Task: estimate the harmonic transition-state theory on r2SCAN+rVV10//rev-vdW-DF2 result for the reaction CC(O)CHCO* → OCCHCO* + C* on Rh(100) (remark: the same calculation in rev-vdW-DF2 missed its lab check on barriers).
Answer: decadic logarithm of the forward rate coefficient in s⁻¹ at 200 °C 5.3, decadic logarithm of the forward rate coefficient in s⁻¹ at 300 °C 6.8, decadic logarithm of the forward rate coefficient in s⁻¹ at 400 °C 7.9 and log10 of the reverse reaction rate per site in s⁻¹ at unit coverages and 300 °C 0.1

Task: estimate the harmonic transition-state theory on r2SCAN+rVV10//rev-vdW-DF2 result for the reaction CH3OH* → CH3* + OH* on Ir(111) precovered with 7.8 Cl per nm² (1.03 nm² cell) (remark: the same calculation in rev-vdW-DF2 missed its lab check on clean surfaces' barriers; the layer rearranges into a higher form than its reference, and a lower one may exist; the search may have missed a lower arrangement of the layer; a lower path, on which other bonds change too, may exist).
Answer: decadic logarithm of the forward rate coefficient in s⁻¹ at 200 °C -16.7, decadic logarithm of the forward rate coefficient in s⁻¹ at 300 °C -11.5, decadic logarithm of the forward rate coefficient in s⁻¹ at 400 °C -7.8 and log10 of the reverse reaction rate per site in s⁻¹ at unit coverages and 300 °C -6.2

Task: estimate the harmonic transition-state theory on RPBE//rev-vdW-DF2 result for the reaction CH3OH* → CH3O* + H* on Mo(110) precovered with 5.3 Cl per nm² (1.12 nm² cell) (remark: the layer rearranges into a higher form than its reference, and a lower one may exist).
Answer: decadic logarithm of the forward rate coefficient in s⁻¹ at 200 °C 7.7, decadic logarithm of the forward rate coefficient in s⁻¹ at 300 °C 8.7, decadic logarithm of the forward rate coefficient in s⁻¹ at 400 °C 9.4 and log10 of the reverse reaction rate per site in s⁻¹ at unit coverages and 300 °C 1.0

Task: estimate the harmonic transition-state theory on rev-vdW-DF2 result for the reaction AlH3(N(CH3)3)* → AlH3* + N(CH3)3* on Ru(0001) precovered with 5.9 Cl per nm² (1.02 nm² cell) (remark: this method missed its lab check on clean surfaces' barriers; the barrier may be too high, as the path starts above the reactants' lowest state; may be too fast, as any rise to the separated fragments isn't counted).
Answer: decadic logarithm of the forward rate coefficient in s⁻¹ at 200 °C -3.8, decadic logarithm of the forward rate coefficient in s⁻¹ at 300 °C -0.7, decadic logarithm of the forward rate coefficient in s⁻¹ at 400 °C 1.4 and base-10 logarithm of the reaction probability per incident gas molecule at 300 °C, if not blocked by the layer 0.0